DFT results

| Compound | Method | Remark | net spin moment [μB per atom] |
|---|---|---|---|
| rhombohedral nickel monosulfide | PBE0 | in its own antiferromagnetic order | 0.00 |